DFT results

Task: estimate the DFT (r2SCAN) result for an O atom (bonded to 1 Ga and 3 Zn; to 3 Zn without the defect; 3.99 Å from the defect) at an O vacancy with one H 3.9 Å away (charge -1; as H on metal; the missing O was bonded to 1 Ga and 3 Zn; the metals nearest to the vacant site are Zn at 1.5 Å, Zn at 1.6 Å, Zn at 1.8 Å, Zn at 2.0 Å and Zn at 3.3 Å) in amorphous GaZnO_x (Ga/Zn = 1/2) (remark: such values missed their lab check; a learned potential made the glass; metals trap two of the electrons, and in HSE06 such forms are almost never as stable as charge +1).
Answer: ¹⁷O C_Q 2.66 MHz and EFG asymmetry parameter η 0.14

Q: What does r²SCAN+rVV10 give for an F atom (bonded to C) of intact adsorbed CH2F2 on hydroxylated monoclinic HfO₂(1̄11) surface (2.3 terminal OH/nm², 2.3 bridging OH/nm²) (at a coverage of 0.76/nm²)?
A: The d_F-C is 1.35 angstrom and the vertical offset Δz from the highest non-H atom of the pre-adsorption surface is 1.9 angstrom.

Q: What does DFT (r2SCAN) give for an O vacancy with 2 added F near the interface of Al₂O₃ on As-terminated In₀.₅Ga₀.₅As(001) (1.0 Å into amorphous Al₂O₃ from interface 1, the upper As-terminated In₀.₅Ga₀.₅As(001) face against Al₂O₃) (remark: one site in one model; includes a wider rearrangement of the stack; not checked against measurements)?
A: The binding energy (positive if bound) relative to 2 separate atoms of interstitial F 4.9 Å into the amorphous Al2O3 (Fermi level at the VBM of In0.5Ga0.5As) is 2.22 eV, the binding energy (positive if bound) relative to 2 separate atoms of interstitial F 4.9 Å into the amorphous Al2O3 (Fermi level at mid-gap of In0.5Ga0.5As) is 2.03 eV and the binding energy (positive if bound) relative to 2 separate atoms of interstitial F 4.9 Å into the amorphous Al2O3 (Fermi level at the CBM of In0.5Ga0.5As) is 1.83 eV.

Q: What does r²SCAN+rVV10 give for the etch step (*Si)SiBr3 + Br2(g) → *SiBr + SiBr4(g) (Br2 breaking the last Si-Si back bond; once the site has reacted with 2 HBr) on Si(100)-(2×1):H with one H per dimer atom (1.18 nm² supercell) (remark: its k-points omit Γ, so the gap may be too wide)?
A: The pre-reaction highest occupied energy level of the slab with respect to vacuum is -5.54 eV and the lowest unoccupied orbital energy of the initial slab on the absolute vacuum scale is -3.74 eV.

Task: estimate the PBEsol on r²SCAN geometries result for an extra Ni atom in amorphous La2Hf2O7 (charge 0, mean over cells) (remark: not checked against measurements; a learned potential made the glass).
Answer: Em for migration 10 Å away from the lowest-energy site 1.47 eV

Task: estimate the LDA on r²SCAN+rVV10 geometries result for a Pca2_1 ZrO₂ (010) slab in vacuum (6 cation layers) (polar axis c, 2×1 cell, bare, doped with 2 N for O and 1 O vacancy per 54 Å² cell, dopants in the second cation layer) (remark: the same calculation in r2SCAN+rVV10 missed its lab check; the doped film is only metastable; includes a rearrangement of a face with the dopants in the middle).
Answer: energy of segregation from the center of the slab (negative if exothermic) -0.071 eV per N

Task: estimate the hybrid DFT (HSE06) result for a Ge–Ge defect pair (GeAl–GeAl) in corundum (alumina) (charge -1, spin 1/2, about C1 symmetry, nucleus: Al with 6 O at 1.82 to 1.99 Å, 2.85 Å from the atom with the most spin) (remark: this charge is never the stable one; the isotropic part lacks core polarization).
Answer: smallest-magnitude principal value of the ²⁷Al hyperfine tensor -3.81 MHz, aluminum-27 A-tensor principal value ranked second by magnitude -5.10 MHz and largest-magnitude principal value of the ²⁷Al hyperfine tensor -5.44 MHz

Q: What does PBEsol on HSE06 geometries give for a La–Sc defect pair (LaHf–ScHf) in HZO (space group Pc, #7) (polar orthorhombic phase, Hf and Zr in alternate (001) planes, charge -1, spin 1/2, about C1 symmetry, nucleus: O with 2 Hf at 2.05 to 2.15 Å and 1 Zr at 2.15 Å, 4.55 Å from the atom with the most spin) (remark: this charge is never the stable one)?
A: The a_iso(¹⁷O) is -3.60 MHz, the uniaxial hyperfine constant b of the oxygen-17 nucleus (A∥ = a + 2b) is -7.58 MHz, the electric quadrupole interaction constant eQV_zz/h of O-17 is 1.09 MHz and the spin-up minus spin-down electron count in the atom's Voronoi cell is 0.048 electrons.

Q: What does HSE06 on r²SCAN geometries give for a Ga atom (bonded to 4 O; 3.26 Å from the defect) at interstitial H (charge -1; as a hydroxyl; nearest metals Ga at 2.3 Å, Ga at 2.6 Å, In at 2.6 Å, Ga at 2.7 Å and In at 2.7 Å) in amorphous In-Ga oxide (In:Ga = 1:1) (remark: such values missed their lab check; a learned potential made the glass; metals trap two of the electrons, and in HSE06 such forms are almost never as stable as charge +1; includes a lasting rearrangement of the glass)?
A: The ⁷¹Ga quadrupole coupling constant (C_Q) is 19.0 MHz.

Q: What does r²SCAN+rVV10 give for a single O adatom on bare NiAl(110)?
A: The shortest distance to an Al atom at the most stable adsorption site is 1.80 angstrom, the height above the topmost atom of the clean surface at the most stable adsorption site is 1.00 angstrom, the Bader charge at the preferred adsorption site is -1.57 e and the size of the adatom's Hirshfeld spin moment at its lowest-energy binding site is 0.00 μ_B.

Q: What does HSE06 ΔSCF give for a Si atom (bonded to 2 O at 1.64 to 1.69 Å, 1 C at 1.86 Å and 1 Si at 2.48 Å; 1.5 Å from the defect's centre; 0.6 Å into the amorphous SiO2 from the interface) at an O vacancy (charge 0; 1.7 Å into the amorphous SiO2 from the interface) in a stack of SiO₂/4H-SiC(112̄0) stack (remark: atoms' shifts narrowly missed their lab check; one small model of the interface; the frozen core made Si's shifts 12% too large in test molecules; includes this model's interface dipole)?
A: The Si 2p CLS vs. the mean BE inside defect-free 4H-SiC is 0.92 eV.

Task: estimate the r²SCAN-D4//ωB97X-D3(BJ) result for the gas-phase dissociative ionization e⁻ + GaMe3(py) → GaMe2(py)⁺ + CH3 + 2 e⁻ (py: pyridine) (remark: not checked against measurements).
Answer: thermodynamic threshold energy at 0 K 7.65 eV

Q: What does DFT (PBEsol) give for Si substituting for Cu at the metastable form of the coincidence interface of Al-terminated θ-CuAl2(001) with N-terminated WC-type TaN(0001) (one solute atom per 1.08 nm², matched at 3:15 surface cells, rotated by 15°, TaN strained by 0.1% and -3.7%) (remark: the same calculation in r2SCAN missed its lab check; an idealized interface, with no sites tried inside the TaN; the clean interface may be only metastable; a lower structure may exist; the fracture surfaces are metastable; a lower, rearranged form isn't counted; may depend strongly on the coverage; the conductor would break within itself first)?
A: The free-surface minus interface segregation energy per solute atom (Rice-Wang, negative = embrittling), with the solute on the CuAl₂ fracture surface is 0.57 eV.

Task: estimate the DD-PBE0 on HSE06 geometries result for S on O's site next to Zr on Si's site in α-quartz SiO2 (space group P3221) (charge -1, spin 1/2, about C1 symmetry, nucleus: Zr with 3 O at 1.97 to 2.00 Å and 1 S at 2.47 Å, part of the defect and with the most spin).
Answer: spin-up minus spin-down electron count in the atom's Voronoi cell 0.675 electrons

Task: estimate the RPBE ΔSCF on r²SCAN+rVV10 geometries result for a C atom (bonded to 3 H and C; C-C 1.49 Å; one of 4 alike) of intact adsorbed Ir(acac)3 on clean Ir(111) surface (at a coverage of 0.63/nm²) (remark: its lab check passed, but had no case like this).
Answer: C 1s binding energy (referenced to the Fermi level, calibrated to one measured line) 284.83 eV

Task: estimate the rev-vdW-DF2 result for HCOO adsorbed on Mo(321) with a precoverage of 2.7 CH₂CHCH₂ nm⁻² (1.11 nm² surface supercell) (remark: this method missed its lab check on clean surfaces).
Answer: formation energy relative to H₂O(g), CH₄(g) and H₂(g) -0.24 eV and ΔE_ads relative to the clean surface (positive = weaker adsorption) 0.19 eV

Q: What does DFT (r2SCAN) give for the 13 non-hydroxyl O atoms (those within 4 Å of the defect) at interstitial H (charge -1; as a hydroxyl; nearest metals Zn at 2.2 Å, Zn at 2.4 Å, Ga at 2.5 Å, Ga at 3.0 Å and Ga at 3.0 Å) in amorphous GaZnO_x (Ga/Zn = 1/1) (remark: not checked against measurements; a learned potential made the glass; metals trap two of the electrons; includes a lasting rearrangement of the glass; without the cell's charged background, about 0.2 eV higher per unit of positive charge)?
A: The average initial-state O 1s core-level binding energy shift relative to the same atoms in the defect-free structure is 0.21 eV.

Task: estimate the rev-vdW-DF2 result for an ordered monolayer of the carboxylic acid C5H10O2 (R-COOH → RCOO* + ½ H2, R = butyl) on bare Pt(111) surface (coverage 5 molecules nm⁻², 1 per surface cell) (remark: this kind of calculation missed its lab check).
Answer: adlayer thickness from the outermost atom of the uncoated surface to that of the adsorbates, disregarding hydrogen 7.3 angstrom

Q: What does DFT (r2SCAN) give for a Ga atom (bonded to 4 O; 2.45 Å from the defect) at interstitial H (charge -1; as a hydroxyl; nearest metals Ga at 2.3 Å, Ga at 2.4 Å, In at 2.6 Å, In at 2.8 Å and Ga at 3.0 Å) in amorphous InGaO_x (In/Ga = 2/1) (remark: not checked against measurements; a learned potential made the glass; it may ionize in a larger cell; metals trap two of the electrons, and in HSE06 such forms are almost never as stable as charge +1; includes a lasting rearrangement of the glass; without the cell's charged background, about 0.2 eV higher per unit of positive charge; with the core hole its sign may differ)?
A: The initial-state Ga 1s core-level binding energy shift relative to the Ga average in the defect-free film is -0.03 eV and the initial-state Ga 1s core-level binding energy shift relative to the same atom in the defect-free structure is 0.14 eV.

Task: estimate the transition-state theory on rev-vdW-DF2//r²SCAN+rVV10 result for the etch step (*GeH)(*Si)2Si(OH) + HF(g) + H2O(g) → (*Si)2SiF(OH) + *GeH2 + H2O(g) (HF breaking the Si-Ge dimer bond, with H2O as the proton's relay) on dimer-reconstructed (100) face of Si₀.₅Ge₀.₅ with OH bound to each dimer's silicon atom and H to its germanium partner, alternating sides along the row (initial d(Si–O) = 1.66 Å, d(Si–Si) = 2.35 and 2.36 Å, d(Si–Ge) = 2.47 Å at the reacting Si, 2.47 Å bond cleaved, 1.22 nm² supercell) (remark: r2SCAN+rVV10 missed its lab check on barriers; one random arrangement of the alloy).
Answer: log10 of the rate constant in s⁻¹ for passage from the adsorbed state through the TS at 25 °C -1.7, log10 of the rate constant in s⁻¹ for passage from the adsorbed state through the TS at 250 °C 3.6 and log10 of the rate constant in s⁻¹ for passage from the adsorbed state through the TS at 600 °C 6.3

Task: estimate the RPBE//r²SCAN+rVV10 result for the reaction H2(g) + Cl* → H* + HCl(g) (exchange with a surface group; the molecule's H atom bonds to the surface group's Cl atom, and the rest of the molecule stays on the surface) at a surface In atom on otherwise adsorbate-free InAs(110) surface (adjacent As-H group, surface supercell of 1.57 nm²) (remark: not checked against measurements; a lower path may exist).
Answer: Ea from the adsorbed state 1.70 eV, apparent barrier referenced to separated reactants 1.73 eV and activation energy of the reverse reaction starting from the adsorbed products 0.74 eV

Q: What does hybrid DFT (HSE06) give for an oxygen–yttrium divacancy (VO–VY) in cubic yttrium oxide (space group Ia3̄, #206) (charge 0, spin 1/2, on the Y site with 6 O at a mean 2.28 Å, about C1 symmetry, nucleus: O with 3 Y at 2.14 to 2.19 Å, 3.27 Å from the atom with the most spin) (remark: this charge is never the stable one)?
A: The a_iso(¹⁷O) is -2.73 MHz, the uniaxial hyperfine constant b of the oxygen-17 nucleus (A∥ = a + 2b) is -3.15 MHz, the electric quadrupole interaction constant eQV_zz/h of O-17 is -1.40 MHz, the EFG asymmetry parameter η is 0.78, the spin-up minus spin-down electron count in the atom's Voronoi cell is 0.017 electrons and the p contribution to the site's PAW-sphere spin magnetisation is 0.016 electrons.

Task: estimate the r²SCAN+rVV10 result for the reaction N-H* + B(OEt)3 → N-B(OEt)2* + EtOH (first ligand exchange) on (0001) surface of β-Si₃N₄ covered with NH₂ (6.0 nm⁻²) and NH (6.0 nm⁻²) (1.50 nm² surface cell).
Answer: vacuum-aligned highest occupied eigenvalue of the initial slab -4.24 eV, position of the initial slab's lowest empty electronic state relative to E_vac -0.54 eV and Δμz per cell at the TS relative to the surface before reaction (z along the outward normal) -0.18 e Å

Q: What does PBEsol ΔSCF on HSE06 geometries give for an N atom (bonded to 3 Ga at 1.86 to 1.91 Å; 2.9 Å from the defect's centre; 1.0 Å into the GaN from the interface at the N face (000-1) of GaN) at an N vacancy (charge -1; 3.3 Å into the GaN from the interface at the N face (000-1) of GaN) in a stack of Si3N4 on the polar faces of GaN (remark: atoms' shifts narrowly missed their lab check; one small model of the interface)?
A: The shift in the nitrogen 1s core-electron binding energy from its mean inside the pristine GaN is -1.29 eV, the N 1s ΔBE (initial-state part, ref. mean BE inside GaN without the defect) is -1.10 eV and the ΔEB(N 1s), final-state component, referred to the average line inside the GaN in the defect-free structure is -0.19 eV.